DFT results

With r2SCAN molecular dynamics, we obtain for the recoil ejection of ZrF from the surface of (-111) surface of monoclinic ZrO2, originally clean, then F-substituted (O replaced by 2 F, 10.5 per nm²) (outward-normal kick to the whole ZrF group incl. shared ligands, 3 Zr-O, 4 Zr-F and 1 F-Zr bonds to the surface, Zr 4.33 Å below the highest atom, 1.33 nm² cell, 0 K, one trajectory, 19.78 eV recoil, departing fragment = kicked atoms plus ligands that stayed on them, minus any that broke away) (remark: may be off, as the trajectory didn't conserve energy well) a sphere-integrated spin magnetization of the escaping fragment at 9.06 fs of 0.00 μB, a sphere-integrated spin magnetization of the escaping fragment at 19.05 fs of 0.00 μB, a sphere-integrated spin magnetization of the escaping fragment at 30.03 fs of 0.00 μB, a sphere-integrated spin magnetization of the escaping fragment at 41.61 fs of 0.00 μB, a sphere-integrated spin magnetization of the escaping fragment at 54.76 fs of 0.00 μB and a sphere-integrated spin magnetization of the escaping fragment at 68.85 fs of 0.00 μB.

Calculations on the recoil ejection of AlF from the surface of initially bare α-Al2O3(0001), then modified (O replaced by 2 F: 7.3 per nm²) (kick along the outward normal to the group AlF as a whole with ligands that it shared with its neighbours, which has 2 Al-O, 3 Al-F and 1 F-Al bonds to the surface and whose Al lies 1.30 Å below the highest atom, 1.37 nm² cell at 0 K, one trajectory after a recoil of 8.921 eV, the departing fragment being the kicked atoms with any ligands that hung on them, less any that have broken away) with r2SCAN molecular dynamics (remark: may be off, as the trajectory didn't conserve energy well) yield a sphere-integrated spin magnetization of the escaping fragment at 8.88 fs of 0.00 μB, a sphere-integrated spin magnetization of the escaping fragment at 19.06 fs of 0.00 μB, a sphere-integrated spin magnetization of the escaping fragment at 31.86 fs of 0.00 μB, a sphere-integrated spin magnetization of the escaping fragment at 47.88 fs of 0.00 μB, a sphere-integrated spin magnetization of the escaping fragment at 64.65 fs of 0.00 μB and a sphere-integrated spin magnetization of the escaping fragment at 84.25 fs of 0.00 μB.

With r2SCAN molecular dynamics, we obtain for the recoil ejection of HfCl2 from the surface of (-111) surface of monoclinic HfO2, originally clean, then Cl-substituted (O replaced by 2 Cl, 5.3 per nm²) (collective outward surface-normal recoil of 19.99 eV on HfCl2 with its co-shared ligands, 4 Hf-O and 2 Cl-Hf substrate bonds, Hf 5.73 Å below the highest atom, 1.31 nm² cell, 0 K, one trajectory, ejecta = kicked atoms and ligands that came along, less those that separated) (remark: may be off, as the trajectory didn't conserve energy well) a sphere-integrated spin magnetization of the escaping fragment at 14.58 fs of 0.00 μB, a sphere-integrated spin magnetization of the escaping fragment at 29.61 fs of 0.00 μB, a sphere-integrated spin magnetization of the escaping fragment at 45.84 fs of 0.00 μB, a sphere-integrated spin magnetization of the escaping fragment at 63.32 fs of 0.00 μB, a sphere-integrated spin magnetization of the escaping fragment at 81.05 fs of 0.00 μB and a sphere-integrated spin magnetization of the escaping fragment at 105.89 fs of 0.00 μB.

Calculations on the recoil ejection of SiH from the surface of H-capped Si0.5Ge0.5(100)-(2×1) surface (one H per dimer atom) to which 6.5 O per nm² have been added (simulated at 0 K in a 1.22 nm² cell, one trajectory: SiH (3 Si-O bonds to the surface, Si 1.21 Å below the highest atom) kicked as a whole along the outward normal with 19.42 eV, the departing fragment being the kicked atoms plus any ligands held on them, less any that have broken away) with r2SCAN molecular dynamics yield a sphere-integrated spin magnetization of the escaping fragment at 4.81 fs of 0.00 μB, a sphere-integrated spin magnetization of the escaping fragment at 9.77 fs of 0.00 μB, a sphere-integrated spin magnetization of the escaping fragment at 16.8 fs of 0.22 μB, a sphere-integrated spin magnetization of the escaping fragment at 25.07 fs of 0.32 μB and a sphere-integrated spin magnetization of the escaping fragment at 47.26 fs of 0.30 μB.

Calculations on the recoil ejection of SiBr from the surface of β-Si3N4(0001) with 6.0 NH2 and 6.0 NH per nm², then modified (NH2 replaced by Br: 0.7 per nm²) (kick along the outward normal to the group SiBr as a whole, which has 3 Si-N bonds to the surface and whose Si lies 2.30 Å below the highest atom, 1.50 nm² cell at 0 K, one trajectory after a recoil of 64.16 eV, the departing fragment being the kicked atoms with any ligands that hung on them, less any that have broken away) with r2SCAN molecular dynamics yield a sphere-integrated spin magnetization of the escaping fragment at 5.05 fs of 0.00 μB, a sphere-integrated spin magnetization of the escaping fragment at 10.12 fs of 0.00 μB, a sphere-integrated spin magnetization of the escaping fragment at 15.23 fs of 0.39 μB, a sphere-integrated spin magnetization of the escaping fragment at 20.34 fs of 0.13 μB, a sphere-integrated spin magnetization of the escaping fragment at 25.47 fs of 0.00 μB and a sphere-integrated spin magnetization of the escaping fragment at 30.62 fs of 0.02 μB.

Calculations on the recoil ejection of Zn from the surface of amorphous InGaZnO4 bearing OH, reconstructed and then loaded with 3.4 HF per square nanometre (kick along the outward normal to the Zn atom, which has 3 Zn-O and 1 Zn-F bonds to the surface and lies 1.29 Å below the highest atom, 1.16 nm² cell at 0 K, one trajectory after a recoil of 10.38 eV, the departing fragment being the kicked atoms with any ligands that hung on them, less any that have broken away) with r2SCAN molecular dynamics (remark: may be off, as the trajectory didn't conserve energy well; a learned potential made the glass) yield a sphere-integrated spin magnetization of the escaping fragment at 194.8 fs of 0.00 μB, a sphere-integrated spin magnetization of the escaping fragment at 221.8 fs of 0.00 μB, a sphere-integrated spin magnetization of the escaping fragment at 251.83 fs of 0.00 μB and a sphere-integrated spin magnetization of the escaping fragment at 285.1 fs of 0.00 μB.

Calculations on the recoil ejection of SiCl2 from the surface of amorphous SiO2 bearing OH, reconstructed and then loaded with 4.1 HCl per square nanometre (simulated at 0 K in a 1.45 nm² cell, one trajectory: SiCl2 (2 Si-O bonds to the surface, Si 2.29 Å below the highest atom) kicked as a whole along the outward normal with 24.4 eV, the departing fragment being the kicked atoms plus any ligands held on them, less any that have broken away) with r2SCAN molecular dynamics (remark: a learned potential made the glass) yield a sphere-integrated spin magnetization of the escaping fragment at 76.45 fs of 0.31 μB, a sphere-integrated spin magnetization of the escaping fragment at 91.45 fs of 0.00 μB and a sphere-integrated spin magnetization of the escaping fragment at 107.95 fs of 0.00 μB.